First-principles data

At the PBEsol on r²SCAN geometries level, sp²-bonded amorphous BN with a single Rh interstitial (Fermi level at mid-gap) (remark: not checked against measurements; the glass is a bond-switching model; no lower charge was tried) shows a lowest-energy charge state of -1 e.
At the RPBE//rev-vdW-DF2 level, the reaction Al(CH3CH(CH2)CH3)2* + ZrCp2Cl2* → Al(CH3CH(CH2)CH3)2Cl* + ZrCp2Cl* on Al-terminated D023-ZrAl3(110) shows an activation barrier from reactants adsorbed at infinite separation of 1.30 eV.
According to harmonic transition-state theory on optB88-vdW//rev-vdW-DF2, the splitting of surface-bound Ti(N(CH3)2)Cl2 into TiCl2 and N(CH3)2 adsorbates on the silicon/titanium-terminated (0001) face of Ti5Si3 (remark: the same calculation in rev-vdW-DF2 missed its lab check on barriers; the program warned about an electronic state) has a log10 k_fwd (s⁻¹) at 200 °C of 6.4, a log10 k_fwd (s⁻¹) at 300 °C of 7.5, a log10 k_fwd (s⁻¹) at 400 °C of 8.2 and a log10 of the backward rate constant in site⁻¹ s⁻¹ at 300 °C and unit coverages of 8.8.
At the LAK on r²SCAN geometries level, a Zn atom (bonded to 4 O; to 3 O without the defect; 3.61 Å from the defect) at an O vacancy with one H 3.7 Å away (charge -1; as H on metal; the missing O was bonded to 2 Ga and 1 Zn; the metals nearest to the vacant site are Zn at 1.4 Å, In at 1.9 Å, Zn at 2.3 Å, Ga at 3.0 Å and Zn at 3.3 Å) in amorphous phase of In-Ga-Zn-O with 1:1:2 cation stoichiometry (remark: such values missed their lab check; a learned potential made the glass; metals trap two of the electrons, and in HSE06 such forms are almost never as stable as charge +1) shows a nuclear quadrupole coupling constant C_Q of ⁶⁷Zn of 28.9 MHz.